First-principles data

Within r²SCAN, an aluminum interstitial in β-NaFeO2-type SnMgN₂ (remark: may include the filling of a band) is found to have a voltage for one added Al atom of -1.02 V.